| Crystal | Space group | Functional | Energy of mixing from SeO3 and WO3 in the P6322 structure [meV/atom] |
|---|---|---|---|
| WSeO<sub>6</sub> | P312, trigonal | PBEsol | -26.54 |